First-principles data

When TlI (I4/m) is calculated with HSE06, the computed minimum vertical gap between the valence and conduction bands is 3.25 eV. In the lab, TlI (Cmcm) shows a band gap of 2.79 eV.